DFT results

crystal, space group, case, functional, formation energy [eV per atom]
Zn₂Sn₂O₅, "Cmcm, No. 63", nonmagnetic calculation, r²SCAN+U+rVV10, -1.66